Computed values

Formula	System	Functional	Remark	¹⁷O a_iso [MHz]	Principal value of A(¹⁷O) with the smallest magnitude [MHz]	¹⁷O hyperfine tensor eigenvalue of second-largest magnitude [MHz]	Largest-magnitude principal component of the oxygen-17 hyperfine interaction [MHz]
amorphous InGaZnO4 of low density (5.53 g/cm³)	O atom (neighbours Zn at 1.90 Å (which has 4 O), In at 2.09 Å (5 O), In at 2.10 Å (6 O); 2.92 Å from the defect) at an O vacancy (charge +1; the missing O was bonded to 2 In and 1 Zn; nearest metals In at 2.1 Å, In at 2.1 Å, Zn at 2.7 Å, Zn at 3.6 Å and Zn at 3.7 Å)	LAK on r2SCAN geometries	not checked against measurements; a learned potential made the glass; it may ionize in a larger cell; this form is never the stable one in HSE06	-60.8	-54.0	-54.6	-73.7